compound  system  theory  result
gas-phase abstraction Ir(MeCp)(cod) + CH3 → Ir(cyclo[CH2CH2CHCHCH2CHCHCH])(MeCp) + CH4  cod: 1,5-cyclooctadiene  ωB97X-D3(BJ)  Hirshfeld charge q(Ir) in the first product 0.19 e; r_C–H (new bond in product 2) 1.10 Å; Mayer's bond order for the new carbon-hydrogen bond in the second-listed product 1.00; Hirshfeld charge on C in the second product -0.17 e
gas-phase abstraction Ir(acac)(cod) + H → Ir(cyclo[CH2CH2CHCHCH2CHCHCH])(acac) + H2  acac: acetylacetonate, cod: 1,5-cyclooctadiene  ωB97X-D3(BJ)  Hirshfeld charge q(Ir) in the first product 0.20 e; newly formed H–H bond length in the second product 0.76 Å; MBO(H–H) for the new bond in product 2 1.00